At the RPBE//r2SCAN+rVV10 level, the etch step (*Ge)SiI3 + I(g) → *Ge• + SiI4(g) (I• breaking the last Si-Ge back bond, from the Si side) on H-terminated Ge(111) with one H per top-layer Ge atom (in-plane supercell area: 1.25 nm2) (remark: r2SCAN+rVV10 missed its lab check on barriers; a barrierless path may exist; semilocal DFT tends to lower or remove radicals' barriers; without the halogen atom's spin-orbit coupling) shows a transition-state energy (relative to the separated reactants) of 0.38 eV.